polar o-HfO2 co-doped with cation-site Nb (3.12%) and anion-site N (1.56%), fully relaxed, single Hf31NbO63N SQS | r2SCAN+rVV10 | average Bader charge of Nb: 2.78 e | average Bader charge of Hf: 2.73 e | average Bader charge of O: -1.36 e | average Bader charge of N: -1.60 e